DFT results

Compound	Symmetry	System	Functional	Remark	Result
the reaction CH2* → CH* + H* on Al/Cu-terminated θ-CuAl2(101)	-	-	r²SCAN+rVV10//rev-vdW-DF2	the same calculation in rev-vdW-DF2 missed its lab check	activation barrier from the adsorbed reactant 1.09 eV
Mo3Al	Pm-3n	Zn migration by the vacancy mechanism, on Mo's site, paired with a vacancy of Mo	r2SCAN meta-GGA	not checked against measurements; an upper bound; activation energies built on it missed their lab check	migration barrier (in all three dimensions) 3.43 eV; top of the highest hop in which the guest moves (above the lowest guest-vacancy pair) 1.81 eV
monoclinic HfO2(010) sandwiched between Mo(110) electrodes with 5.6 additional O atoms/nm²	-	O atom (bonded to 2 Hf at 2.00 to 2.07 Å and 1 Mo at 2.20 Å; 2.8 Å from the defect's centre; 2.0 Å into the monoclinic HfO2(010) from the electrode's outer plane) at Si on Mo's site (0.4 Å into the electrode from the electrode's outer plane) in a stack	r2SCAN meta-GGA	one small model of the interface; includes a wider rearrangement of the stack	Bader charge of O (ground state) -1.28 e; gain of electrons on the atom with a core hole (in the bands within about 1 eV of the Fermi level) -0.03
4H-SiC	-	complex formed by a substitutional vanadium impurity at the Si site and a substitutional B impurity at the C site, 4H polytype, charge -1, spin 1/2, on the quasi-cubic site of C and the quasi-cubic site of Si, about Cs symmetry, nucleus: V with 3 C at 1.97 to 1.98 Å and 1 B at 2.00 Å, part of the defect and with the most spin	r²SCAN on HSE06 geometries	not checked against measurements; a mean over unlike nuclei or directions; sensitive to the k-mesh	quadrupole coupling eQVzz/h of ⁵¹V -6.12 MHz